[r2SCAN+rVV10] Sc3BeBi [Pm-3m]: formation energy = -0.24 eV per atom
[our DFT code (PBE, 216 sites)] +1 charge state of ClV with tin atoms in one side and one back position in 3C-SiC strained by (−2, −2, −2)%: zero-field splitting D = 1192 MHz, rhombic splitting E = 82.4 MHz, contact coupling a of ¹³C at C1 = 124 MHz, dipolar coupling b of ¹³C at C1 = 16.1 MHz
[r2SCAN+rVV10] Zr2ReTc [Fm-3m, cubic]: calculated band gap = 0.00 eV
[HSE06, with the vacuum from r2SCAN+rVV10] NbIO6 (0001) [P312, trigonal]: ionisation energy by HSE06 = 10.87 eV, electron affinity by HSE06 at the most stable face = 7.82 eV
[VASP (PBE)] homoepitaxial Ge on Ge (strain +1%, Al–P pairs inserted) (remark: positive if it keeps its carrier in the second material): valence band offset = 0.462 eV, conduction band offset = -0.462 eV
[r2SCAN+rVV10] LiAlPH [P3m1, trigonal]: formation energy = -0.53 eV per atom
[PBE] CsPt [Pm-3m]: volume = 33.4 Å³ per atom
[r²SCAN] LaPt3 [Pm-3m], (111) surface: work function = 3.73 eV
[PBE] Ba3InN [Pm-3m, cubic]: volume = 35.0 Å³ per atom
[HSE06] ZnZrTa2O8 [P2, monoclinic]: calculated least direct gap = 5.46 eV
[r²SCAN] Nb2OsB2 (101) [P4/mnc, tetragonal]: surface energy = 2.72 J/m²
[r²SCAN] BaPdHg (0001) [P6_3/mmc, hexagonal]: surface energy = 0.70 J/m²
[PBE] TaMo (B2) (Mo richness: 0): mean surface stress = 1.49 N/m
[r²SCAN] thortveitite-type Ca2As2O7: density = 3.59 g/cm³, energy above competing phases = 9 meV/atom, cohesive energy = 4.98 eV/atom
[PBE] Th3Ga4 (001) [P-4m2, tetragonal]: work function = 2.62 eV
[HSE06] ScAlCS [P6_3mc, hexagonal]: calculated band gap = 1.26 eV